Computed values

Pd3Sn4 (I-43d) by a learned potential, which relaxed it where DFT didn't -> MLIP-relaxed volume 19.80 Å³ per atom, formation energy ΔE_f predicted by a machine-learned interatomic potential (MLIP) for its own relaxed structure -0.310 eV per atom, energy above hull (E_hull) from relaxation with only a machine learning interatomic potential 218 meV/atom
Li5TlS4 (P-4m2) by a learned potential, which relaxed it where DFT didn't -> MLIP-relaxed volume 18.12 Å³ per atom, formation energy ΔE_f predicted by a machine-learned interatomic potential (MLIP) for its own relaxed structure -1.158 eV per atom, energy above hull (E_hull) from relaxation with only a machine learning interatomic potential 80 meV/atom
Li2Ni4As3 (I4/mmm) by the learned potential PET-OMATPES, at its own relaxed structure and not DFT's -> MLIP-relaxed volume 14.08 Å³ per atom, formation energy ΔE_f predicted by a machine-learned interatomic potential (MLIP) for its own relaxed structure -0.459 eV per atom, energy above hull (E_hull) from relaxation with only a machine learning interatomic potential 32 meV/atom
Ni3SnP6 (C2/c) by a learned potential, which relaxed it where DFT didn't -> MLIP-relaxed volume 16.32 Å³ per atom, formation energy ΔE_f predicted by a machine-learned interatomic potential (MLIP) for its own relaxed structure -0.255 eV per atom, energy above hull (E_hull) from relaxation with only a machine learning interatomic potential 133 meV/atom
LiLaIrO5 (P-1) by a learned potential, which relaxed it where DFT didn't -> MLIP-relaxed volume 11.16 Å³ per atom, formation energy ΔE_f predicted by a machine-learned interatomic potential (MLIP) for its own relaxed structure -1.890 eV per atom, energy above hull (E_hull) from relaxation with only a machine learning interatomic potential 133 meV/atom
K4CO5 (P-1) by the learned potential PET-MAD, at its own relaxed structure and not DFT's -> MLIP-relaxed volume 16.92 Å³ per atom, formation energy ΔE_f predicted by a machine-learned interatomic potential (MLIP) for its own relaxed structure -1.594 eV per atom, energy above hull (E_hull) from relaxation with only a machine learning interatomic potential 38 meV/atom
LaMn6GaSn5 (R3m) by a learned potential, which relaxed it where DFT didn't -> MLIP-relaxed volume 19.66 Å³ per atom, formation energy ΔE_f predicted by a machine-learned interatomic potential (MLIP) for its own relaxed structure -0.137 eV per atom, energy above hull (E_hull) from relaxation with only a machine learning interatomic potential 110 meV/atom
BiSbI2 (C2/m) by the learned potential PET-MAD, at its own relaxed structure and not DFT's -> MLIP-relaxed volume 42.26 Å³ per atom, formation energy ΔE_f predicted by a machine-learned interatomic potential (MLIP) for its own relaxed structure -0.331 eV per atom, energy above hull (E_hull) from relaxation with only a machine learning interatomic potential 28 meV/atom